Computed values

| crystal | symmetry | case | functional | remark | result |
|---|---|---|---|---|---|
| BaFeNiP2 | C2 | neutral Ba vacancy, 30-atom cell | HSE | - | electronic DOS in a window of about ±0.4 eV centered on the Fermi energy 0.301 states/eV per atom; total magnetization of the cell 0.000 μB; largest atomic spin magnetic moment 3.002 μB |
| calcium lanthanum copper silicide CaLa₂Cu₄Si₄ | No. 71 | V_Cu⁰ center (4-fold site), supercell size: 33 atoms | r²SCAN | - | electronic DOS in a window of about ±0.4 eV centered on the Fermi energy 0.440 states/eV per atom |
| Ta2WMo5N8 | P3m1 | - | GGA-PBEsol | - | electronic DOS in a window of about ±0.4 eV centered on the Fermi energy 0.358 states/eV per atom; shear modulus (VRH average) 234.0 GPa; polycrystalline Young's modulus (Hill) 581.9 GPa; C11 651.0 GPa; C12 218.6 GPa; C13 218.0 GPa |
| Sc2IrNi3 | R-3m | neutral Sc vacancy, 24-atom cell | LDA | - | electronic DOS in a window of about ±0.4 eV centered on the Fermi energy 0.880 states/eV per atom |
| calcium magnesium nitride Ca₃MgN | No. 221 | - | r²SCAN | - | electronic DOS in a window of about ±0.4 eV centered on the Fermi energy 0.625 states/eV per atom |
| ordered RhNiAs₀.₅P₀.₅ | No. 99 | - | r²SCAN | - | electronic DOS in a window of about ±0.4 eV centered on the Fermi energy 0.207 states/eV per atom |
| MgMoIr2 | P4/mmm | Pd substituting for Ir, 1 in 16 | r2SCAN+SOC | - | electronic DOS in a window of about ±0.4 eV centered on the Fermi energy 0.542 states/eV per atom |
| CaMgIn intermetallic | No. 157 | Arᵢ⁰ center, supercell size: 27 atoms | GGA-PBEsol | - | electronic DOS in a window of about ±0.4 eV centered on the Fermi energy 0.504 states/eV per atom |
| C₂GaGeMo₄ | No. 187 | - | HSEsol | - | electronic DOS in a window of about ±0.4 eV centered on the Fermi energy 0.441 states/eV per atom |
| HfNiSb | Pmma | - | r²SCAN | doubtful: the average over energy may be far from the value at the Fermi level itself, and can even change the other way | electronic DOS in a window of about ±0.4 eV centered on the Fermi energy 0.545 states/eV per atom |
| CaCu4Si3 | P4/mmm | neutral Cu vacancy, 32-atom cell | LDA | - | electronic DOS in a window of about ±0.4 eV centered on the Fermi energy 0.379 states/eV per atom |
| Y2InGaAl4 | P4/mmm | - | GGA-PBEsol | - | electronic DOS in a window of about ±0.4 eV centered on the Fermi energy 0.341 states/eV per atom; mixing enthalpy with respect to P4/mmm YGaAl₂ and P4/mmm YInAl₂ 1.813 meV/atom |